First-principles data

| compound | symmetry | case | method | remark | effective mass of electrons [m_0] | measured |
|---|---|---|---|---|---|---|
| 6H-ZnS | - | - | PBE+D3(BJ)+U | - | 0.18 | ZnS (hexagonal (C6v)): electron mass = 0.28 m_e (single crystal) |
| cubic WO3 | - | -4.5% strain along [001], no Poisson relaxation | vdW-DF-cx | doubtful | 0.22 | unstrained WO3 (P21/c): electron mass = 0.9 m_e (298 K, approximate value) |
| Zn3S2Se | I-4m2, No. 119 | -1% isotropic strain within the (001) plane | DFT (r2SCAN) | - | 0.17 | - |
| Pb2HgSTe2 | P3m1, No. 156 | - | RPBE | - | 0.09 | - |
| Mo2S3Te | - | nanosheet, +3% equibiaxial in-plane strain | DFT (PBE) | - | 0.43 | - |
| HfZrSi2O8 | I-4m2 | -1% biaxial strain in the (110) plane | DFT (PBE) | - | 1.94 | - |
| In2SeS | R3m | - | PBE+D3(BJ) | - | 0.11 | - |
| Zr3Si3N8 | R-3m | - | DFT (PBE) | - | 0.52 | - |
| YSc2InN4 | Pmm2, No. 25 | +2% isotropic strain within the (001) plane | DFT (PBEsol) | - | 0.26 | - |
| ZnIn2Te4 | I-4 | at 1.5 GPa | PBE+D3(BJ) | doubtful | 0.09 | - |
| 14H-SiC | P3m1 | +3% biaxial strain in the (0001) plane | GFN1-xTB (tight binding) | - | 0.64 | unstrained SiC (α, wurtzite, P63mc): electron mass = 0.6 m_e |
| Pb5SSe2Te2 | R3m, No. 160 | - | optB88-vdW | doubtful | 0.14 | - |
| SnHf3Se8 | P-4, No. 81 | - | DFT (PBEsol) | - | 0.58 | - |
| Ba2PbHfO6 | P4/mmm, No. 123 | - | r²SCAN+rVV10 | - | 0.21 | - |
| Li4SiGeO6 | Cm | -1.2% uniaxial strain along [001] | GLLB-SC | doubtful: the differences between the cells may be largely numerical noise or rounding | 0.65 | - |
| Li2SrNb2O7 | I4/mmm, No. 139 | +2% isotropic strain within the (001) plane | DFT (PBE) | - | 0.44 | - |